DFT results

crystal & system & functional & remark & O 1s binding energy shift in the initial-state approximation, relative to the O mean in the pristine film [eV] & initial-state O 1s core-level binding energy shift relative to the same atom in the defect-free structure [eV] \\
\hline
amorphous Ga-Zn-O with Ga:Zn = 2:1 & O atom (bonded to 2 Ga and 2 Zn; 3.68 Å from the defect) at an O vacancy holding two H (charge 0; as two H on metals; the missing O was bonded to 2 Ga and 2 Zn; nearest metals Ga at 2.2 Å, Ga at 2.4 Å, Zn at 2.5 Å, Zn at 2.6 Å and Ga at 3.6 Å) & r2SCAN & not checked against measurements; a learned potential made the glass; with the core hole its sign may differ & 0.02 & -0.03 \\
amorphous In-Ga-O with In:Ga = 1:5 & O atom (bonded to 2 Ga; 2.83 Å from the defect) at an O vacancy holding one H (charge +1; as H on metal; the missing O was bonded to 1 In and 2 Ga; nearest metals Ga at 1.6 Å, Ga at 2.0 Å, In at 2.5 Å, Ga at 3.3 Å and Ga at 3.6 Å) & r2SCAN & not checked against measurements; a learned potential made the glass; without the cell's charged background, about 0.2 eV higher per unit of positive charge; with the core hole its sign may differ & -1.03 & 0.27 \\
amorphous 3:2:1 indium-gallium-zinc oxide & O atom (bonded to 1 In and 2 Ga; 3.37 Å from the defect) at an O vacancy (charge 0; the missing O was bonded to 2 In, 1 Ga and 1 Zn; nearest metals Zn at 1.5 Å, Ga at 1.7 Å, In at 2.2 Å, In at 2.7 Å and In at 3.2 Å) & r2SCAN & not checked against measurements; a learned potential made the glass; with the core hole its sign may differ & -0.02 & -0.11 \\